Computed values

Task: estimate the DFT (r2SCAN) result for Sc2HfInC [P4/mmm, no. 123].
Answer: states at the Fermi level 0.39 per eV per atom

Task: estimate the DFT (r2SCAN) result for Cr5SnSe8 [Cm].
Answer: states at the Fermi level 0.23 per eV per atom

Q: What does DFT (r2SCAN) give for Ca2Pd3ZnAl4 [P-4m2, no. 115]?
A: The states at the Fermi level is 0.48 per eV per atom.

Q: What does DFT (r2SCAN) give for ScMgPd14 [P4/mmm, no. 123]?
A: The states at the Fermi level is 1.05 per eV per atom.